Calculated properties

We ran HSE06 on interstitial H in amorphous In2O3 (in cells of 150 atoms) (remark: a learned potential made the glass; not checked against measurements; the RPA puts such levels lower in energy) and found that its std. dev. over samples of the (+1/-1) CTL (lowest-energy site per charge state, hydride sites only at charge -1) is 0.08 eV.